DFT results

When Pt2Cu3Zn3 in Pmmm is calculated with r2SCAN meta-GGA, the electronic density of states near the Fermi level (within about 0.4 eV) is 0.280 states/eV per atom.
When a neutral Al-on-Sn antisite in AlSnS2 in R-3m (28-atom cell) is calculated with HSE06 hybrid DFT, the electronic density of states near the Fermi level (within about 0.4 eV) is 0.127 states/eV per atom.
When a neutral Pt interstitial in Y2Pt6P in C2/m (36-atom cell) is calculated with DFT (PBEsol), the electronic density of states near the Fermi level (within about 0.4 eV) is 0.393 states/eV per atom.
We ran r2SCAN+SOC on a neutral Ge antisite on the Ti site (14-fold site) in Ti5GeSi2 in Fmmm, No. 69 (32-atom supercell) and found that its electronic density of states near the Fermi level (within about 0.4 eV) is 0.857 states/eV per atom.
We ran r2SCAN+rVV10 on Mo2WPt6Ni3 in Cmmm and found that its electronic density of states near the Fermi level (within about 0.4 eV) is 1.067 states/eV per atom.
When CsRbCd2Sb2 in P4mm, No. 99 is calculated with mBEEF, the electronic density of states near the Fermi level (within about 0.4 eV) is 0.121 states/eV per atom.
When Zr6NiSi5 in P-1 (far pair) is calculated with AM05, the electronic density of states near the Fermi level (within about 0.4 eV) is 0.575 states/eV per atom.
We ran DFT (PBEsol) on a Zn atom occupying an Al lattice site in YIrAl4Si2 in P4/mmm, No. 123 (substitution level 1/16) and found that its electronic density of states near the Fermi level (within about 0.4 eV) is 0.322 states/eV per atom.
We ran HSEsol on MgAu6In in P-6m2, No. 187 (remark: doubtful) and found that its electronic density of states near the Fermi level (within about 0.4 eV) is 0.270 states/eV per atom.
We ran DFT (PBEsol) on Au2ZnAgPd4In4 in Cm, No. 8 and found that its electronic density of states near the Fermi level (within about 0.4 eV) is 0.315 states/eV per atom.
When a neutral missing Pd atom (site 3 of 3) in Pd5Cu3 in Cmmm, No. 65 (32-atom supercell) is calculated with r2SCAN+D3(BJ), the electronic density of states near the Fermi level (within about 0.4 eV) is 0.835 states/eV per atom.
When SrFeRhAs2 in I-4m2, No. 119 is calculated with r2SCAN+rVV10, the electronic density of states near the Fermi level (within about 0.4 eV) is 0.467 states/eV per atom.
We ran r2SCAN+D3(BJ)-ATM on a neutral missing N atom (4-fold site) in Zr5N5O2 in C2/m, No. 12 (36-atom supercell) and found that its electronic density of states near the Fermi level (within about 0.4 eV) is 0.154 states/eV per atom.
When FeGa in R-3m, No. 166 is calculated with r2SCAN meta-GGA, the electronic density of states near the Fermi level (within about 0.4 eV) is 0.448 states/eV per atom, the degree of spin polarisation around EF is -56.85 % and the largest atomic spin magnetic moment is 2.713 μ_B.
We ran r2SCAN meta-GGA on a Ge atom occupying an Al lattice site (9-fold site) in La3NiAl5 in P31m, No. 157 (substitution level 1/15) and found that its electronic density of states near the Fermi level (within about 0.4 eV) is 0.587 states/eV per atom.
We ran r2SCAN+D3(BJ)+SOC on a Sc atom occupying a Sn lattice site (10-fold site) in Pt2Sn3 in P6_3/mmc, No. 194 (16.7% Sc doping) and found that its electronic density of states near the Fermi level (within about 0.4 eV) is 0.269 states/eV per atom.
When a neutral Pt vacancy (site 3 of 4) in Pt9AlSn2 in P4/mmm (24-atom cell) is calculated with OFR2, the electronic density of states near the Fermi level (within about 0.4 eV) is 0.449 states/eV per atom.
When a F atom occupying a N lattice site in Zr4BN2 in Cmcm, No. 63 (substitution level 1/12) is calculated with DFT (PBEsol), the electronic density of states near the Fermi level (within about 0.4 eV) is 0.433 states/eV per atom.
We ran DFT (PBEsol) on a neutral missing Pd atom in MgLaPd2 in R-3m, No. 166 (64-atom supercell) and found that its electronic density of states near the Fermi level (within about 0.4 eV) is 0.480 states/eV per atom.
We ran vdW-DF3-opt2 on V2MoSi in P4_2/mmc, No. 131 and found that its electronic density of states near the Fermi level (within about 0.4 eV) is 0.825 states/eV per atom.
When TaNbMo2Co10Al2 in Imm2 is calculated with r2SCAN meta-GGA, the electronic density of states near the Fermi level (within about 0.4 eV) is 0.811 states/eV per atom and the mixing enthalpy with respect to Amm2 TaMoCo5Al and Amm2 NbMoCo5Al is 0.112 meV atom⁻¹.
When an O atom occupying a N lattice site in La6In2N in Fm-3m, No. 225 (substitution level 1/4) is calculated with SCAN+rVV10, the electronic density of states near the Fermi level (within about 0.4 eV) is 0.918 states/eV per atom.
We ran HSE06 hybrid DFT on Mg3HfIn4 in C2/m, No. 12 and found that its electronic density of states near the Fermi level (within about 0.4 eV) is 0.403 states/eV per atom.
When LaPt3Sn in P2, No. 3 is calculated with HISS, the electronic density of states near the Fermi level (within about 0.4 eV) is 0.335 states/eV per atom.
We ran r2SCAN meta-GGA on a neutral missing Sr atom (next to 2 Ga and 5 Pt) in Sr4Pt3Ga in Pmm2, No. 25 (32-atom supercell) and found that its electronic density of states near the Fermi level (within about 0.4 eV) is 0.413 states/eV per atom.
When the neutral C interstitial in MgLaSn in P6_3/mmc, No. 194 (36-atom supercell) is calculated with HISS, the electronic density of states near the Fermi level (within about 0.4 eV) is 0.374 states/eV per atom.
We ran AM05 on TiHfZr7 in P-6m2, No. 187 and found that its electronic density of states near the Fermi level (within about 0.4 eV) is 1.043 states/eV per atom and its mixing enthalpy with respect to P6/mmm TiZr8 and P6/mmm TiHf8 is -14.93 meV atom⁻¹.
We ran DFT-LDA on a N atom occupying an O lattice site (site 1 of 3) in C-type Yb2Si2O7 (4.76% N doping) and found that its electronic density of states near the Fermi level (within about 0.4 eV) is 0.165 states/eV per atom.
We ran DFT (PBEsol) on a neutral vanadium antisite on the W site (site 3 of 3) in V2W3CN4 in P3m1, No. 156 (40-atom supercell) (remark: doubtful: the average over energy may be far from the value at the Fermi level itself, and can even change the other way) and found that its electronic density of states near the Fermi level (within about 0.4 eV) is 0.371 states/eV per atom.
We ran r2SCAN meta-GGA on Sc substituting for Ca (6-fold site) in Ca3Cu2 in P4/mbm (1 in 18) and found that its electronic density of states near the Fermi level (within about 0.4 eV) is 0.674 states/eV per atom.
When 6R-TaSe2 is calculated with r2SCAN-L, the electronic density of states near the Fermi level (within about 0.4 eV) is 0.558 states/eV per atom.
When VIrRh4 in Cmmm is calculated with vdW-DF-cx, the electronic density of states near the Fermi level (within about 0.4 eV) is 0.852 states/eV per atom.